First-principles data

Sc3RhAl3Si2 (P-62m), Sn substituting for Al, 1 in 9 by AM05 (remark: doubtful: it includes the strain energy of another functional's geometry) -> substitution energy 0.84 eV
Ag1 C2 Cs1 (P42/mmc, #131), substitutional As impurity at the C site, 1 in 16 by DFT-r2SCAN -> substitution energy 1.61 eV
Na2 Sr1 Te4 Th1 (P2/m, #10), substitutional S impurity at the Te site (next to 3 Na, 1 Sr and 2 Th), 1 in 16 by DFT-PBEsol -> substitution energy -0.97 eV
Fr1 Li1 Po2 Zn1 (I-4m2, #119), substitutional Sb impurity at the Po site, 1 in 10 by DFT-r2SCAN -> substitution energy 1.42 eV
Cl1 Sb1 Se1, substitutional S impurity at the Cl site in a sheet, 1 in 12 by PET-MAD-S 1.6 (machine-learned potential) -> substitution energy 0.88 eV
Se2S (P21), Sb substituting for Se (site 2 of 2), 1 in 24 by mBEEF (remark: doubtful: it includes the strain energy of another functional's geometry) -> substitution energy 0.42 eV
Ag3 Cs1 F6 (P1, #1), substitutional Hg impurity at the Ag site (site 1 of 3), 1 in 9 by DFT-PBEsol -> substitution energy -0.59 eV
Y6SbP2Se3 (P-1), S substituting for P, 1 in 6 by DFT-r2SCAN -> substitution energy -0.47 eV